Ga3AlN4 in P-43m, No. 215, biaxial ε∥ = +2%, (110) plane | DFT (LDA) | density: 5.409 g cm⁻³ | mean NN distance: 1.916 Å | distance from gallium to the closest atom in its first coordination shell: 1.942 Å | maximum first-shell Ga–neighbour separation r_max: 1.961 Å | out-of-plane strain normal to (110): -1.034 %
Nb2RuCu in P4mm, No. 99 | DFT-PBEsol | density: 9.634 g cm⁻³ | mean NN distance: 2.646 Å | a-axis length: 3.213 Å | c-axis lattice parameter: 5.852 Å | mean bond length between the Nb site and its 14 nearest neighbours: 2.912 Å